DFT results

Be/Hf co-substituted wurtzite GaN with cation-site fractions of 12.5% Be and 12.5% Hf, stress-free, one quasi-random Ga36Be6Hf6N48 cell, single domain
functional: r2SCAN
remark: the same calculation in r2SCAN+rVV10 missed its lab check
piezoelectric charge constant d33: 8.4 pm/V
piezoelectric charge constant d31: -3.3 pm/V
piezoelectric charge constant d15: -2.2 pm/V
film piezoelectric modulus d33,f under substrate clamping, along c: 5.71 pm/V

wurtzite AlN with Be on 12.5% of the cation sites and compensating vacancies on 4.17% of the N sites, stress-free, one quasi-random Al42Be6N46 cell, single domain
functional: LDA
remark: the same calculation in r2SCAN+rVV10 missed its lab check
piezoelectric charge constant d33: 6.5 pm/V
piezoelectric charge constant d31: -2.7 pm/V
piezoelectric charge constant d15: -3.1 pm/V
film piezoelectric modulus d33,f under substrate clamping, along c: 4.76 pm/V